Calculated properties

When the reaction SiIOC(CH3)(CHC(CH3)(O))* → acac* + SiI* on Si-terminated IrSi(011) (axes b < a < c) (acac: acetylacetonate) is calculated with rev-vdW-DF2 (remark: a much lower path may exist), the d(O–Si) at the transition state for the bond being cleaved is 2.24 angstrom, the absolute value of the transition-state imaginary frequency, frozen slab is 68 cm-1, the transition-state net Bader charge of the adsorbate is -0.21 e and the ZPE correction to E$_{a}$,fwd is -0.06 eV.
When the dissociation of adsorbed CH$_{3}$OH into adsorbed CH$_{2}$OH and H on Ru(0001) is calculated with r²SCAN+rVV10//rev-vdW-DF2 (remark: not checked against measurements), the ΔE of reaction with adsorbates at infinite separation is -0.35 eV.
When a Se vacancy with added N near the interface of amorphous HfO2 on monolayer WSe2 (1.6 Å from interface 1 in monolayer WSe$_{2}$) is calculated with TASK (remark: one site in one model; shallow levels aren't counted), the most stable charge state for E$_{F}$ at the valence band maximum of monolayer WSe$_{2}$ is 0.00 e and the ground-state defect charge q with ε$_{F}$ at the monolayer WSe$_{2}$ conduction-band minimum is -1 e.
When the reaction O-H* + HfCp(NMe2)3 → O-Hf(C5H5)(NMe2)2* + HNMe2 (HfCp(NMe2)3 = (cyclopentadienyl)tris(dimethylamido)hafnium) on a-HfO$_{2}$ (6.7 OH/nm²) (1.19 nm² surface unit cell) is calculated with rev-vdW-DF2//r²SCAN+rVV10 (remark: not checked against measurements; one patch of a glass that a learned potential made), the ΔE$_{rxn}$ (separated reactants → adsorbed products) is -2.03 eV, the ΔE$_{r}$ for non-interacting reactants going to non-interacting products is -1.40 eV, the net reaction energy with reactants and products at infinite separation and the surface annealed is -1.62 eV and the E$_{des}$ of the gaseous product is 0.63 eV.
We ran ωB97M-V/C-PCM//B3LYP-D4 on H$_{3}$PO$_{4}$-assisted hydrolysis of the Si–N bond in the SiCN cluster model Si(NH$_{2}$)$_{3}$-NHSi(CH$_{3}$)$_{3}$ in aqueous solution (associative pathway, second alternative to the lowest one located, 3 additional explicit waters, etchant concentration 1 mol/L) (remark: this method missed its lab check; ωB97M-V's Si-N barriers are far below those from measured etch rates) and found that its activation free energy at 25 °C (largest rise from the reactants or any earlier minimum) is 86.9 kJ mol⁻¹.
We ran rev-vdW-DF2 on an ordered monolayer of the phosphonic acid C10H6F17O3P (R-PO(OH)2 → RPO3H* + ½ H2, R = 1H,1H,2H,2H-perfluorodecyl) on pristine Au(111) (2.75 molecules/nm², 1 per cell) (remark: not checked against measurements; without the herringbone reconstruction) and found that its ΔE$_{rxn}$ per molecule (vs uncoated surface + gas, negative if favourable) is -1.04 eV, its ΔE$_{rxn}$ per unit area (vs uncoated surface + gas, negative if exothermic) is -2.9 eV/nm² and its work function of the bare surface is 5.47 eV.
When H$_{3}$PO$_{4}$-mediated Si–N bond cleavage in the Si(NH$_{2}$)(OH)$_{2}$-NH$_{2}$ cluster model of SiN_x in water (associative attack at 1 molar etchant, with 3 more water molecules included explicitly) is calculated with ωB97M-V/C-PCM//B3LYP-D4 (remark: this method missed its lab check), the ΔG of the product complex vs. separated reactants (25 °C) is -93.3 kJ mol⁻¹.
When Ga-doped rutile TiO$_{2}$ with 2 Ga replacing Ti and 1 O vacancy per 8 formula units (coherent epitaxial (110) film on RuO$_{2}$, most stable of the arrangements tested, P1 structure) is calculated with r²SCAN+rVV10 (remark: not checked against measurements; for one orientation of the dopants), the normalised weight w_O at the valence band edge is 0.99, the Ti weight at the conduction band minimum (CBM) is 0.86, the Ga weight at the conduction band minimum (CBM) is 0.07 and the O weight at the conduction band minimum (CBM) is 0.07.
When the reaction W(CO)2* → W(CO)* + CO* on W(110) is calculated with rev-vdW-DF2 (remark: this method puts whole depositions too far uphill), the ΔE of reaction with adsorbates at infinite separation is 0.86 eV.
We ran r²SCAN on Ti$_{Zn}$ in wurtzite zinc(II) oxide (ground-state structure at each charge state q) (remark: not checked against measurements) and found that its relaxation volume for q = +2, E$_{F}$ at the VBM is 8.3 Å^3, its relaxation volume in charge state +2 with the Fermi level at the conduction band minimum is 11.6 Å^3, its formation energy shift per percent of tensile biaxial (001) strain, q = +2, at E$_{F}$ = E$_{V}$ is -112 meV/% and its formation energy strain slope, uniaxial tension ∥ [100], q = +2, E$_{F}$ − E$_{VBM}$ = 0 is -29 meV/%.
We ran DD-r²SCAN on Re$_{i}$ in diamond cubic silicon (spin magnetic moments of 0 and 1 μB in charge states +1 and 0, respectively) (remark: such values missed their lab check) and found that its photoluminescence linewidth at 0 K for recombination of a conduction-band electron with the defect in charge state +1 is 0.06 eV and its full width at half maximum of the emission band at 0 K for hole capture at charge 0 is 0.06 eV.
We ran r²SCAN on interstitial O in amorphous In-Zn oxide (In:Zn = 1:2) (at a site where it rests at charge 0 as a peroxide ion, with O bonded to Zn at 1.94 Å, In at 2.29 Å, In at 2.55 Å, and O bonded to Zn at 1.99 Å, In at 2.18 Å) (remark: a learned potential made the glass; not checked against measurements, and a related check on crystals missed; one site in one model) and found that its (2−/0) defect level above the top of the valence band is 0.15 eV.
We ran HSE06-D3(BJ)//r²SCAN+rVV10 on MoO2Cl2 adsorbed on a full inhibitor layer of benzotriazole (bound by benzotriazole + OH* → C6H4N3* + H2O; 2.1 per nm²), less one molecule per cell, on a-SiO$_{2}$ (4.1 OH/nm²) (1.45 nm² surface unit cell) (remark: not checked against measurements; a better pose may have been missed; one patch of a glass that a learned potential made; the reference layer relaxed to a lower form; the slab has a lower form) and found that its non-dissociative adsorption energy (negative if bound) is -0.82 eV.
When an In atom (bonded to 5 O at 2.07 to 2.20 Å) in amorphous oxide with a metal composition of In:Ga:Zn = 4:2:3 (undefected host, quenched structure no. 6) is calculated with HSE06 on r²SCAN geometries (remark: such values missed their lab check, which had only other elements; a learned potential made the glass), the C_Q (e²qQ/h) of ¹¹⁵In is 260 MHz.
We ran r²SCAN on a Ga atom (with a share of the trapped electrons; neighbours O at 1.96, 2.05 and 2.11 Å; nearest metal Zn at 2.54 Å; 3.35 Å from the defect) at an O vacancy (charge 0; the missing O was bonded to 2 Ga and 1 Zn; nearest metals Ga at 1.1 Å, Zn at 2.1 Å, Ga at 2.8 Å, Ga at 3.0 Å and Ga at 3.2 Å) in glassy InGaZnO$_{4}$ (remark: a learned potential made the glass) and found that its sphere-projected s population difference for the same atom (defective minus defect-free) is 0.27.
When the dissociation of adsorbed SiH$_{2}$(CH$_{3}$)$_{2}$ into adsorbed SiH(CH$_{3}$)$_{2}$ and H on Ir(111) is calculated with harmonic transition-state theory on r²SCAN+rVV10//rev-vdW-DF2 (remark: the same calculation in rev-vdW-DF2 missed its lab check on barriers; it probably has a faster way to split; no saddle, as the path falls straight to the products; a reactant or product has no intact minimum), the log10 of the backward rate constant in site⁻¹ s⁻¹ at 300 °C and unit coverages is -1.6.
We ran r²SCAN+rVV10 on O substituting for Se in free-standing monolayer 1T-ZrSe$_{2}$ (remark: not checked against measurements) and found that its zero-charge defect formation energy, reservoirs O$_{2}$ gas and elemental solid Se is -2.76 eV.
When the gas-phase dissociation SH(OEt)⁻ → SH⁻ + OEt is calculated with ωB97M-V//ωB97X-D3(BJ) (remark: not checked against measurements; a structure keeps a stray imaginary mode), the dissociation energy at 0 K is 0.50 eV.
We ran r²SCAN+rVV10 on AlMe2Cl adsorbed on bare bixbyite In2O3(111) (not dissociated, surface concentration 0.56E14 cm-2) and found that its net atoms-in-molecules (Bader) charge on the adsorbate is 0.10 e and its vacuum energy level shift on adsorption is 0.24 eV.
We ran a collision-limit estimate on r²SCAN-D4//PBE0-D3(BJ) with Lindemann falloff on the gas-phase reaction Ti(N(CH3)2)2Cl2 → Ti(CH3NCH2)(N(CH3)2)Cl2 + H (remark: not checked against measurements) and found that its upper bound on the rate constant as log10(k/s⁻¹), 300 °C, 100 Pa N$_{2}$ is -14.1.
We ran PBE0-D3(BJ) on r²SCAN+rVV10 geometries on the reaction Si-O + HBr → Si-Br + H-O of one molecule with one Si-O bond in Si$_{2}$N$_{2}$O with an amorphous structure (for one representative 1.63 Å Si–O bond, attacked Si coordinated by 2 O and 2 N, leaving O by 2 Si, Si–O–Si angle 135°) (remark: not checked against measurements; a learned potential made the glass) and found that its reactant complex energy with respect to the isolated molecule and the empty glass is 2.98 eV.
When atomic Al adsorbed on Mo(321) precovered with 5.4 Al per nm² (1.11 nm² cell) is calculated with optB88-vdW//rev-vdW-DF2 (remark: the same calculation in rev-vdW-DF2 missed its lab check on clean surfaces), the formation energy relative to Al(s) is -0.65 eV and the change in E$_{ads}$ with respect to the pristine surface (positive = less strongly bound) is 0.64 eV.
We ran HISS on P$_{O}$ in corundum (aluminium oxide) (overall spin moment 0 μB when the defect charge is +3, 1 μB when it is +2, metastable arrangement when it is +3) (remark: it has rearranged away from the named sites; one charge is never the lowest (negative U); such values missed their lab check) and found that its E$_{em}$ for electron capture at q = +3 (vertical, if radiative) is 2.78 eV, its vertical absorption energy for exciting an electron from the defect at charge +2 to the conduction band is 8.33 eV, its vertical optical emission energy, defect to valence band, charge +2 before capture is 1.12 eV and its vertical photoionisation energy for hole release from charge state +3 is 6.66 eV.
We ran detailed balance with unit sticking on rev-vdW-DF2 on HCl(ads) on Cu(111) (remark: this method missed its lab check on binding energies) and found that its log10 of the rate constant for desorption in s⁻¹ at 200 °C is 11.7, its log10 of the rate constant for desorption in s⁻¹ at 300 °C is 11.9 and its log10 of the rate constant for desorption in s⁻¹ at 400 °C is 12.0.